First-principles data

LaSe5 [Cmcm, No. 63] by rev-vdW-DF2 → volume 28.6 Å³ per atom
VNb [Pmm2] by BEEF-vdW → volume 15.9 Å³ per atom
SnPbSeTe [Pmmm], at 2 GPa by HSE06 hybrid DFT → calculated band gap 0.00 eV
Hf2ReS5Te [Cm, No. 8] by TM (remark: doubtful: it includes the strain energy of another functional's geometry) → formation energy -1.07 eV per atom
TiPt4S4Se6 [P3m1, No. 156] by r2SCAN+D3(BJ) → density of states within about 0.4 eV of the Fermi level 0.184 states/eV per atom
Ti2AlC [R3m] by SevenNet-l3i5 (machine-learned potential) → volume 14.0 Å³ per atom
V2MoGe2 [P4/mbm], +1% biaxial strain in the (110) plane by r2SCAN meta-GGA → density of states within about 0.2 eV of the Fermi level 0.807 states/eV per atom, energy relative to the unstrained cell 2.735 meV/atom, mean in-plane stress, positive in tension 3.046 GPa
CeAuGe [P6_3mc, No. 186], -2.4% isotropic strain within the (11-20) plane by DFT-LDA → magnetic moment 0.32 μB per atom
LiCa2AgCl6 [R3, No. 146] by rSCAN (remark: doubtful) → hole mass (harmonic mean over directions) 3.675 m_e
Y2AsTe [R-3m, No. 166] by DFT (PBEsol) → formation energy -1.57 eV per atom
InGaB4As6 [Cm, No. 8] by HSE06 hybrid DFT → calculated band gap 0.92 eV
Ru2Al3 [I4/mmm, No. 139], P = 7.5 GPa by DFT (PBEsol) → density of states within about 0.2 eV of the Fermi level 0.254 states/eV per atom
NOF [P2_12_12_1, No. 19] by r2SCAN+D3(BJ) (remark: doubtful: it relaxed to a cell whose proportions differ from the given one's by over 8%) → volume 14.0 Å³ per atom
Ca3Ga2O6 [I4/mmm] by vdW-DF3-opt1 (remark: without LO-TO splitting) → highest zone-center phonon 691 cm⁻¹
TaNiPt [C2/m, No. 12], P = 1.5 GPa by r2SCAN meta-GGA → lattice constant a 4.686 Å, lattice constant b 8.227 Å, lattice constant c 9.132 Å, density 16.40 g/cm³, mean distance to the nearest neighbour 2.579 Å, shortest distance from Ta to its first shell of neighbours 2.502 Å
Zn3BeN2O [P4/mmm, No. 123] by r2SCAN meta-GGA → elastic constant C33 283.3 GPa, elastic constant C44 34.88 GPa, Poisson's ratio (Hill average) 0.365, longitudinal speed of sound in a polycrystal 6.112 km/s, transverse speed of sound in a polycrystal 2.817 km/s, elastic Debye temperature 437.0 K